clean NiSi(010) surface (indexed in Pnma with b as the shortest axis), surface Si atom (bonded to 5 Ni and Si, and to N of the adsorbate; 1.6 Å below the adsorbate-free surface's top heavy atom) beside reacted NF3 (split into N (on Ni and Si) and 3 × F (on Si)), θ = 0.89 nm⁻² / r²SCAN+rVV10 (remark: the thin slab distorts; the surface is metastable, as it has a lower form; other products may be lower) / distance from Si to its nearest bonded Ni neighbour 2.27 Å / d_max(Si–Ni) 2.41 Å / r(Si-Si) 2.61 Å / surface–adsorbate Si–N bond length 1.79 Å